Computed values

[Ni(C4H2O4)(H2O)5] species in an aqueous medium, octahedral, triplet, ligand bound by 1 carboxyl O; ligand, in any protonation state: maleate by B3LYP-D4/C-PCM with 12 explicit outer waters => mean nickel–carboxyl oxygen bond length 2.059 Å, mean Ni–O(water) bond distance 2.105 Å, number of H-bonds donated to outer-shell waters 7, number of H-bonds accepted by the solute from the outer waters 9
[Ni(C3H3O4)(H2O)4]+ in aqueous media, octahedral, triplet, ligand bound by 2 carboxyl O, protonated at carboxyl O; ligand, in any protonation state: malonate by B3LYP-D4/C-PCM with 12 explicit outer waters => mean nickel–carboxyl oxygen bond length 2.056 Å, mean Ni–O(water) bond distance 2.099 Å, number of H-bonds donated to outer-shell waters 9, number of H-bonds accepted by the solute from the outer waters 4
aqueous [Ni(C4H4O5)(H2O)5], octahedral, triplet, ligand bound by 1 carboxyl O, protonated at alcohol O; ligand, in any protonation state: L-malate by B3LYP-D4/C-PCM with 12 explicit outer waters => mean nickel–carboxyl oxygen bond length 2.031 Å, mean Ni–O(water) bond distance 2.104 Å, number of H-bonds donated to outer-shell waters 7, number of H-bonds accepted by the solute from the outer waters 8
[Ni(C6H5O7)(H2O)3]⁻ dissolved in water, octahedral, triplet, ligand bound by 1 alcohol OH and 2 carboxyl O, protonated at coordinated alcohol O; ligand, in any protonation state: citrate by B3LYP-D4/C-PCM with 12 explicit outer waters => mean nickel–carboxyl oxygen bond length 2.051 Å, mean bond length from Ni to the ligand's alcohol OH 2.096 Å, mean Ni–O(water) bond distance 2.098 Å, number of H-bonds donated to outer-shell waters 5, number of H-bonds accepted by the solute from the outer waters 11
[Ni(C3H5O3)(H2O)4]+ in aqueous media, octahedral, triplet, ligand bound by 1 alcohol OH and 1 carboxyl O, protonated at coordinated alcohol O; ligand, in any protonation state: L-lactate by B3LYP-D4/C-PCM with 12 explicit outer waters => mean nickel–carboxyl oxygen bond length 2.022 Å, mean bond length from Ni to the ligand's alcohol OH 2.076 Å, mean Ni–O(water) bond distance 2.108 Å, number of H-bonds donated to outer-shell waters 9, number of H-bonds accepted by the solute from the outer waters 6
[Ni(C5H7NO4)(H2O)3] species in an aqueous medium, octahedral, triplet, ligand bound by 1 amine N and 2 carboxyl O; ligand, in any protonation state: L-glutamate by B3LYP-D4/C-PCM with 12 explicit outer waters => mean nickel–carboxyl oxygen bond length 2.076 Å, average Ni–N(amino) bond distance 2.075 Å, mean Ni–O(water) bond distance 2.129 Å, number of H-bonds donated to outer-shell waters 6, number of H-bonds accepted by the solute from the outer waters 8